Crystal	Space group	Case	Functional	Remark	Result
bare InAs(110)	-	band of the rock of CH3 bonded to Si (mixed with the antisymmetric Si-C stretch of CH3 bonded to Si; the 3rd highest in wavenumber of 3 such; 2 modes per cell) at the reacting site after the step SiMe3(NMe2) → SiMe3* + NMe2*, 1.6 nm² cell	r2SCAN+rVV10	the product may have lower forms	intensity-weighted band center in the harmonic approximation 699 cm⁻¹; harmonic frequency with H replaced by D 535 cm⁻¹
α-Al₂O₃(0001) slab with a fluorinated surface holding 15.3 F per nm²	-	reaction Al(CH3COO)3* → Al vacancy + Al(CH3COO)3(g) at a top Al atom (originally bonded to 3 O and 3 F), 1.37 nm² slab cell	RPBE//r2SCAN+rVV10	not checked against measurements	desorption energy (E_des) of the etch product -0.22 eV
gaseous Hf(NMe2)3(OAc)⁺	-	doublet, cation of: (acetato)tris(dimethylamido)hafnium	ωB97X-D3(BJ)	-	maximum spin population on an individual dimethylamide ligand from Hirshfeld analysis 0.92; Hirshfeld spin population on the acetato ligand 0.00
cubic Au (gold)	Fm-3m, no. 225	Hf_Au at the (111) CTB, referenced to the corresponding site in the bulk crystal	r2SCAN (VASP)	not checked against measurements	E_seg (hexagonal stacking, 0.0 Å from the fault midplane) 0.040 eV; E_site at d = 2.4 Å from the fault center (cubic layer) -0.008 eV; E_site at d = 4.8 Å from the fault center (cubic layer) -0.003 eV